Formula  Symmetry  System  Method  Remark  Result
Ba4Ga3Si  Pmm2  (001) surface  RPBE  on the second side of (001), N next to Ba, H to Ba and Ga  activation barrier E<sub>a</sub> for dissociating gaseous NH<sub>3</sub> on the surface, calculated with the RPBE functional 0.57 eV; RPBE energy barrier for NH<sub>3</sub> dissociation from the molecularly adsorbed state 0.96 eV; RPBE transition-state energy for NH<sub>3</sub> dissociation 0.565 eV; final-state energy E<sub>FS</sub> for NH<sub>3</sub> dissociation (adjacent fragments, RPBE) -0.79 eV
Y<sub>4</sub>ZrN<sub>5</sub>  No. 87  (001) slab  RPBE  on (001), nearest to N and Y  activation barrier E<sub>a</sub> for dissociating gaseous NH<sub>3</sub> on the surface, calculated with the RPBE functional 0.12 eV; RPBE energy barrier for NH<sub>3</sub> dissociation from the molecularly adsorbed state 0.53 eV; RPBE transition-state energy for NH<sub>3</sub> dissociation 0.12 eV; final-state energy E<sub>FS</sub> for NH<sub>3</sub> dissociation (adjacent fragments, RPBE) -0.42 eV
Sc<sub>4</sub>AsTe<sub>3</sub>  No. 194  (10-10) slab  RPBE  on (10−10), next to Sc  activation barrier E<sub>a</sub> for dissociating gaseous NH<sub>3</sub> on the surface, calculated with the RPBE functional 0.46 eV; RPBE energy barrier for NH<sub>3</sub> dissociation from the molecularly adsorbed state 1.25 eV; RPBE transition-state energy for NH<sub>3</sub> dissociation 0.459 eV; final-state energy E<sub>FS</sub> for NH<sub>3</sub> dissociation (adjacent fragments, RPBE) -0.75 eV
Ti5Te4  I4/m  (110) surface  RPBE  on (110), next to Ti  activation barrier E<sub>a</sub> for dissociating gaseous NH<sub>3</sub> on the surface, calculated with the RPBE functional 1.10 eV; RPBE energy barrier for NH<sub>3</sub> dissociation from the molecularly adsorbed state 1.72 eV; RPBE transition-state energy for NH<sub>3</sub> dissociation 1.097 eV
Ba<sub>4</sub>Mg  No. 139  (001) slab  RPBE  on the second side of (001), next to Ba  activation barrier E<sub>a</sub> for dissociating gaseous NH<sub>3</sub> on the surface, calculated with the RPBE functional 0.72 eV; RPBE energy barrier for NH<sub>3</sub> dissociation from the molecularly adsorbed state 1.14 eV; RPBE transition-state energy for NH<sub>3</sub> dissociation 0.721 eV; final-state energy E<sub>FS</sub> for NH<sub>3</sub> dissociation (adjacent fragments, RPBE) -1.54 eV
L11 NiCu  R-3m  (01-12) surface  RPBE  on (01−12), next to Ni  activation barrier E<sub>a</sub> for dissociating gaseous NH<sub>3</sub> on the surface, calculated with the RPBE functional 0.75 eV; RPBE energy barrier for NH<sub>3</sub> dissociation from the molecularly adsorbed state 1.15 eV; RPBE transition-state energy for NH<sub>3</sub> dissociation 0.75 eV
Ca<sub>2</sub>Ga<sub>2</sub>O<sub>5</sub>  No. 46  (010) slab  RPBE  on (010), with the saddle 0.61 eV below the gas  activation barrier E<sub>a</sub> for dissociating gaseous NH<sub>3</sub> on the surface, calculated with the RPBE functional 0.00 eV